Within r²SCAN, the point defect B_i in trigonal Al3 Ni2 (P-3m1) (secondary low-lying site, B bonded to 3 Ni and 4 Al, Al sublattice distorted off its ideal sites, 1.22 Å from the nearest unrelaxed Al site) is found to have a Bader charge of B of -0.87 e and a Bader volume of B of 11.9 Å³.